RbTaF₆ (rubidium hexafluorotantalate) (No. 148) | DFT-r2SCAN | me* (DOS) 21 m_0 | NC (300 K) 2.4e+21 cm⁻³ | E_CB2 − E_CB1 0.00 eV | hole effective mass mp* 26 m_0 | hole density-of-states effective mass 33 m_0 | effective density of states in the valence band at 300 K 4.7e+21 cm⁻³
K2Sn(OH)6 (R-3) | DFT-r2SCAN | me* (DOS) 0.43 m_0 | NC (300 K) 7.2e+18 cm⁻³ | E_CB2 − E_CB1 3.62 eV | hole effective mass mp* 6.4 m_0 | hole density-of-states effective mass 13 m_0 | effective density of states in the valence band at 300 K 1.2e+21 cm⁻³
Cu₂MgSnSe₄ (copper magnesium tin selenide) (No. 31) | DFT-r2SCAN | me* (DOS) 0.090 m_0 | NC (300 K) 6.7e+17 cm⁻³ | E_CB2 − E_CB1 0.52 eV | hole effective mass mp* 0.91 m_0 | hole density-of-states effective mass 1.3 m_0 | effective density of states in the valence band at 300 K 3.7e+19 cm⁻³
BaBi₆O₄(PO₄)₄ (No. 2) | DFT-r2SCAN | me* (DOS) 2.1 m_0 | NC (300 K) 7.5e+19 cm⁻³ | E_CB2 − E_CB1 0.45 eV | hole effective mass mp* 4.7 m_0 | hole density-of-states effective mass 6.2 m_0 | effective density of states in the valence band at 300 K 3.9e+20 cm⁻³
CsSrYBr₆ (No. 163) | r²SCAN+rVV10 | me* (DOS) 14 m_0 | NC (300 K) 1.3e+21 cm⁻³ | E_CB2 − E_CB1 0.00 eV | hole effective mass mp* 9.2 m_0 | hole density-of-states effective mass 15 m_0 | effective density of states in the valence band at 300 K 1.5e+21 cm⁻³
MgTaMoO₆ (No. 102) | r²SCAN+U | me* (DOS) 3.3 m_0 | NC (300 K) 1.5e+20 cm⁻³ | energy distance to the next-lowest conduction band with the same spin orientation 0.16 eV | spin splitting between the conduction band edges 0.53 eV | hole effective mass mp* 4.9 m_0 | hole density-of-states effective mass 6.3 m_0
C6H2KN3O7 (P21/m) | r²SCAN+rVV10 | me* (DOS) 8.5 m_0 | NC (300 K) 6.2e+20 cm⁻³ | E_CB2 − E_CB1 0.00 eV | hole effective mass mp* 3.0 m_0 | hole density-of-states effective mass 4.4 m_0 | effective density of states in the valence band at 300 K 2.3e+20 cm⁻³
Fr₂PbBr₂Cl₂ (No. 139) | r²SCAN+rVV10 | me* (DOS) 0.85 m_0 | NC (300 K) 2e+19 cm⁻³ | E_CB2 − E_CB1 0.00 eV | hole effective mass mp* 0.42 m_0 | hole density-of-states effective mass 1.1 m_0 | effective density of states in the valence band at 300 K 2.9e+19 cm⁻³
Ca2AuP (R-3m) | r²SCAN+rVV10 | me* (DOS) 0.54 m_0 | NC (300 K) 1e+19 cm⁻³ | E_CB2 − E_CB1 1.30 eV | hole effective mass mp* 2.3 m_0 | hole density-of-states effective mass 4.0 m_0 | effective density of states in the valence band at 300 K 2e+20 cm⁻³
K₄La₃PrSe₈ (No. 166) | r²SCAN+rVV10 | me* (DOS) 0.98 m_0 | NC (300 K) 2.4e+19 cm⁻³ | E_CB2 − E_CB1 0.02 eV | hole effective mass mp* 1.1 m_0 | hole density-of-states effective mass 1.9 m_0 | effective density of states in the valence band at 300 K 6.4e+19 cm⁻³
Rb₂K₂V₂O₇ (No. 12) | DFT-r2SCAN | me* (DOS) 4.4 m_0 | NC (300 K) 2.3e+20 cm⁻³ | E_CB2 − E_CB1 0.03 eV | hole effective mass mp* 7.8 m_0 | hole density-of-states effective mass 7.4 m_0 | effective density of states in the valence band at 300 K 5.1e+20 cm⁻³
C7H5N3S2 (P21/c) | r²SCAN+rVV10 | me* (DOS) 4.2 m_0 | NC (300 K) 2.2e+20 cm⁻³ | E_CB2 − E_CB1 0.00 eV | hole effective mass mp* 6.5 m_0 | hole density-of-states effective mass 8.3 m_0 | effective density of states in the valence band at 300 K 6e+20 cm⁻³
InGaF4 (Cmcm) | DFT-r2SCAN | me* (DOS) 0.57 m_0 | NC (300 K) 1.1e+19 cm⁻³ | E_CB2 − E_CB1 0.73 eV | hole effective mass mp* 2.0 m_0 | hole density-of-states effective mass 5.0 m_0 | effective density of states in the valence band at 300 K 2.8e+20 cm⁻³
Nd₂GeB₂O₈ (No. 60) | DFT-r2SCAN | me* (DOS) 0.78 m_0 | NC (300 K) 1.7e+19 cm⁻³ | E_CB2 − E_CB1 0.11 eV | hole effective mass mp* 7.5 m_0 | hole density-of-states effective mass 9.4 m_0 | effective density of states in the valence band at 300 K 7.2e+20 cm⁻³
Cs₃Ca₂I₂Cl₅ (No. 139) | r²SCAN+rVV10 | me* (DOS) 1.3 m_0 | NC (300 K) 3.7e+19 cm⁻³ | E_CB2 − E_CB1 0.05 eV | hole effective mass mp* 2.6 m_0 | hole density-of-states effective mass 7.3 m_0 | effective density of states in the valence band at 300 K 4.9e+20 cm⁻³
ZrN2I4 (P-1) | r²SCAN+rVV10 | me* (DOS) 4.4 m_0 | NC (300 K) 2.3e+20 cm⁻³ | E_CB2 − E_CB1 1.28 eV | hole effective mass mp* 0.89 m_0 | hole density-of-states effective mass 1.5 m_0 | effective density of states in the valence band at 300 K 4.7e+19 cm⁻³
Cs₈H₅F₃ (No. 166) | r²SCAN+rVV10 | me* (DOS) 0.89 m_0 | NC (300 K) 2.1e+19 cm⁻³ | E_CB2 − E_CB1 0.02 eV | hole effective mass mp* 0.70 m_0 | hole density-of-states effective mass 0.67 m_0 | effective density of states in the valence band at 300 K 1.4e+19 cm⁻³
hexagonal close-packed xenon | r²SCAN+rVV10 | me* (DOS) 0.38 m_0 | NC (300 K) 6e+18 cm⁻³ | E_CB2 − E_CB1 1.35 eV | hole effective mass mp* 3.6 m_0 | hole density-of-states effective mass 7.2 m_0 | effective density of states in the valence band at 300 K 4.8e+20 cm⁻³
AuScSnS₃ (No. 62) | DFT-r2SCAN | me* (DOS) 1.3 m_0 | NC (300 K) 3.6e+19 cm⁻³ | E_CB2 − E_CB1 0.00 eV | hole effective mass mp* 0.60 m_0 | hole density-of-states effective mass 1.1 m_0 | effective density of states in the valence band at 300 K 3.1e+19 cm⁻³
Li₂CeI₆ (No. 162) | r²SCAN+rVV10 | me* (DOS) 37 m_0 | NC (300 K) 5.6e+21 cm⁻³ | E_CB2 − E_CB1 0.14 eV | hole effective mass mp* 1.6 m_0 | hole density-of-states effective mass 2.4 m_0 | effective density of states in the valence band at 300 K 9.1e+19 cm⁻³
Rb₂IF₇ (No. 15) | DFT-r2SCAN | me* (DOS) 9.7 m_0 | NC (300 K) 7.5e+20 cm⁻³ | E_CB2 − E_CB1 0.11 eV | hole effective mass mp* 21 m_0 | hole density-of-states effective mass 25 m_0 | effective density of states in the valence band at 300 K 3.1e+21 cm⁻³
Ba5Gd8Zn4O21 (I4/m) | DFT-r2SCAN | me* (DOS) 3.5 m_0 | NC (300 K) 1.7e+20 cm⁻³ | energy distance to the next-lowest conduction band with the same spin orientation 0.19 eV | hole effective mass mp* 1.3 m_0 | hole density-of-states effective mass 2.0 m_0 | effective density of states in the valence band at 300 K 7e+19 cm⁻³
NaGdTe₂ (No. 166) | r²SCAN+rVV10 | me* (DOS) 0.93 m_0 | NC (300 K) 2.3e+19 cm⁻³ | energy distance to the next-lowest conduction band with the same spin orientation 0.30 eV | hole effective mass mp* 0.65 m_0 | hole density-of-states effective mass 1.2 m_0 | effective density of states in the valence band at 300 K 3.1e+19 cm⁻³
Zr6O11 (Pmm2) | DFT-r2SCAN | me* (DOS) 3.4 m_0 | NC (300 K) 1.6e+20 cm⁻³ | E_CB2 − E_CB1 1.08 eV | hole effective mass mp* 1.7 m_0 | hole density-of-states effective mass 2.4 m_0 | effective density of states in the valence band at 300 K 9.3e+19 cm⁻³